First-principles data

## amorphous InGaZnO4, O atom (bonded to 1 Ga and 2 Zn; 2.82 Å from the defect) at an O vacancy holding one H (charge +1; as H on metal; the missing O was bonded to 3 In and 1 Zn; nearest metals Zn at 1.9 Å, In at 2.0 Å, In at 2.4 Å, In at 2.4 Å and Ga at 3.5 Å)
r2SCAN results
remark: not checked against measurements; a learned potential made the glass; without the cell's charged background, about 0.2 eV higher per unit of positive charge; with the core hole its sign may differ
initial-state chemical shift of the O 1s binding energy from its mean in the defect-free film: 0.70 eV
initial-state O 1s core-level binding energy shift relative to the same atom in the defect-free structure: 0.33 eV